First-principles data

formula & case & theory & remark & result \\
\hline
the gas-phase ligand exchange PtH(CH3)2Cp + AlH3 → PtH2(CH3)Cp + AlH2(CH3) & - & PW6B95-D3(BJ)//ωB97X-D3(BJ) & not checked against measurements & enthalpy of reaction at 298 K -64.1 kJ/mol \\
gas-phase addition pathway from CrO2Cl2 + N2H4 to CrO(NH2NH)(OH)Cl2 & - & r2SCAN-D4//ωB97X-D3(BJ) & not checked against measurements; spin-contaminated; hybrids probably favor this open-shell state too much & enthalpy of reaction at 298 K -92.3 kJ/mol \\
the gas-phase reaction Hf(CH3O)3Cp + SiH(OSiH3)3 → Hf(Si(OSiH3)3)(CH3O)3 + CpH & second reactant: a molecular model of a hydride; surface modeled: silica & r2SCAN-D4//ωB97X-D3(BJ) & not checked against measurements & enthalpy of reaction at 298 K 178.1 kJ/mol \\
gas-phase abstraction Cu(iPr-amd) + NH2 → Cu(CH3CH(CH2)NC(CH3)NCH(CH3)CH3) + NH3 & iPr-amd: N,N'-diisopropylacetamidinate & r2SCAN-D4//ωB97X-D3(BJ) & the same calculation in ωB97M-V missed its lab check on transition metals' reaction enthalpies & enthalpy of reaction at 298 K -86.5 kJ/mol \\
gas-phase ligand exchange Cu(P(CH3)3)Cp + AlCl3 → Cu(P(CH3)3)Cl + AlCpCl2 & - & ωB97M-V//ωB97X-D3(BJ) & not checked against measurements & enthalpy of reaction at 298 K 0.6 kJ/mol; ΔrG(100 °C, 1 bar) -2.2 kJ/mol; ΔrG(200 °C, 1 bar) -3.1 kJ/mol; ΔrG(300 °C, 1 bar) -3.9 kJ/mol; ΔrG(400 °C, 1 bar) -4.7 kJ/mol \\
protolytic elimination of HN(CH3)2 from SiH3N(CH3)2 + CH3CH(CH3)OH to form SiH3OCH(CH3)2 in the gas phase & - & r2SCAN-D4//ωB97X-D3(BJ) & - & enthalpy of reaction at 298 K -41.9 kJ/mol \\
protolytic elimination of HF from Pt(OH)F5 + H2O to form Pt(OH)2F4 in the gas phase & - & PW6B95-D3(BJ)//ωB97X-D3(BJ) & the same calculation in ωB97M-V missed its lab check on transition metals' reaction enthalpies; strong spin-orbit coupling is left out & enthalpy of reaction at 298 K -68.8 kJ/mol \\
the gas-phase ligand exchange Ni(CH2CHCH2)Cp + SiCl4 → NiCpCl + SiCl3CH2CHCH2 & - & PW6B95-D3(BJ)//ωB97X-D3(BJ) & not checked against measurements & enthalpy of reaction at 298 K -6.0 kJ/mol \\
protolytic elimination of HBr from TaH2Br3 + H2 to form TaH3Br2 in the gas phase & - & PBE0-D3(BJ)//ωB97X-D3(BJ) & the same calculation in ωB97M-V missed its lab check on transition metals' reaction enthalpies & enthalpy of reaction at 298 K 144.2 kJ/mol \\
homogeneous gas reaction in which HfH3I and BH3 swap ligands to yield HfH4 and BH2I & - & PW6B95-D3(BJ)//ωB97X-D3(BJ) & not checked against measurements & enthalpy of reaction at 298 K 129.4 kJ/mol \\
gas-phase oxidative addition Ir(C2H4)(acac) + SiH2Cl2 -> Ir(SiH2Cl)(C2H4)(acac)Cl (acac = acetylacetonate) & acac: acetylacetonate & PBE0-D3(BJ)//ωB97X-D3(BJ) & the same calculation in ωB97M-V missed its lab check on transition metals' reaction enthalpies & enthalpy of reaction at 298 K -195.9 kJ/mol \\
the gas-phase reaction Hf(CH3O)(MeCp)2(CH3) + SiH(NH2)3 → HfH(CH3O)(MeCp)(CH3) + Si(NH2)3(cyclo[C(CH3)CHCHCHCH]) & second reactant: a molecular model of a hydride on nitride; surface modeled: silicon nitride & ωB97M-V//ωB97X-D3(BJ) & not checked against measurements & enthalpy of reaction at 298 K 162.0 kJ/mol; ΔrG(100 °C, 1 bar) 146.0 kJ/mol; ΔrG(200 °C, 1 bar) 142.3 kJ/mol; ΔrG(300 °C, 1 bar) 138.7 kJ/mol; ΔrG(400 °C, 1 bar) 135.0 kJ/mol \\